Calculated properties

compound & space group & case & theory & remark & result \\
\hline
WGeO$_{4}$ & Pnna, no. 52 & (010) biaxial strain, ε = -1% & PET-OMAD-S (machine-learned potential) & - & elastic strain energy 1.687 meV per atom; half-trace of the in-plane stress tensor (compression negative) -2.154 GPa \\
ordered Sn$_{0.5}$Ge$_{0.5}$Te & P4/mmm, no. 123 & (001) biaxial strain, ε = +2% & PET-OMat-S (machine-learned potential) & - & elastic strain energy 8.338 meV per atom; half-trace of the in-plane stress tensor (compression negative) 2.106 GPa \\
TiSiC$_{2}$ & P3m1, no. 156 & -2% uniaxial deformation along [0001] & DFT (PBE) & - & elastic strain energy 4.444 meV per atom; σ$_{uniaxial}$ (tensile > 0) -5.936 GPa \\
ordered CoGe$_{0.25}$Si$_{0.75}$ & R3, no. 146 & (0001) biaxial strain, ε = -2.25% & SCAN & - & elastic strain energy 14.54 meV per atom; half-trace of the in-plane stress tensor (compression negative) -10.60 GPa \\
Cu$_{3}$VSeS$_{3}$ & R3m, no. 160 & (0001) biaxial strain, ε = +1.5% & r2SCAN meta-GGA & - & elastic strain energy 1.835 meV per atom; half-trace of the in-plane stress tensor (compression negative) 1.123 GPa \\
ordered Sn$_{0.125}$Si$_{0.375}$Ge$_{0.5}$ & Amm2, no. 38 & (010) biaxial strain, ε = -2.4% & GFN1-xTB (tight binding) & - & elastic strain energy 10.90 meV per atom; half-trace of the in-plane stress tensor (compression negative) -3.008 GPa \\
CsRbZrF$_{6}$ & P$\bar{3}$m1, no. 164 & -1.5% uniaxial deformation along [1$\bar{1}$00] & MACE-MPA-0 (machine-learned potential) & - & elastic strain energy 0.375 meV per atom; σ$_{uniaxial}$ (tensile > 0) -0.399 GPa \\
lead metasilicate & Pm$\bar{3}$m, no. 221 & (111) biaxial strain, ε = -0.8% & PET-OMat-S (machine-learned potential) & - & elastic strain energy 2.287 meV per atom; half-trace of the in-plane stress tensor (compression negative) -4.346 GPa \\
ZrNb$_{5}$CN$_{5}$ & P4mm, no. 99 & +1.6% [001] uniaxial strain, lateral dimensions fixed & DFT (PBEsol) & doubtful & elastic strain energy 4.720 meV per atom \\
HfTi$_{2}$IrSi$_{4}$ & Pm, no. 6 & ε$_{biax}$ = +3% in the (001) plane, all other strains zero & DFT (PBEsol) & doubtful & elastic strain energy 29.91 meV per atom \\
ScInO$_{3}$ & R32, no. 155 & (0001) biaxial strain, ε = +2% & SevenNet-0 (machine-learned potential) & - & elastic strain energy 8.811 meV per atom; half-trace of the in-plane stress tensor (compression negative) 5.564 GPa \\
ordered Mg$_{0.5}$Zn$_{0.5}$O & R3m, no. 160 & (0001) biaxial strain, ε = +0.5% & MACE-MPA-0 (machine-learned potential) & - & elastic strain energy 0.462 meV per atom; half-trace of the in-plane stress tensor (compression negative) 1.199 GPa \\
ordered ZnS$_{0.5}$Se$_{0.5}$ & P3m1, no. 156 & (0001) biaxial strain, ε = +2% & DFT-LDA & - & elastic strain energy 7.512 meV per atom; half-trace of the in-plane stress tensor (compression negative) 2.901 GPa \\
ordered In$_{0.25}$Ga$_{0.75}$Se$_{0.5}$S$_{0.5}$ & P3m1, no. 156 & +2% [11$\bar{2}$0] uniaxial strain, lateral dimensions fixed & PET-OMAD-S+D3(BJ) (machine-learned potential) & - & elastic strain energy 2.431 meV per atom; σ$_{uniaxial}$ (tensile > 0) 1.717 GPa \\
ordered WSe$_{1.5}$S$_{0.5}$ & Cm, no. 8 & (001) biaxial strain, ε = +1.6% & PET-OMAD-S+D3(BJ) (machine-learned potential) & - & elastic strain energy 7.774 meV per atom; half-trace of the in-plane stress tensor (compression negative) 4.135 GPa \\
LiCdPO$_{4}$ & I$\bar{4}$, no. 82 & (110) biaxial strain, ε = +1.6% & DFT (PBE) & - & elastic strain energy 1.522 meV per atom; half-trace of the in-plane stress tensor (compression negative) 1.301 GPa \\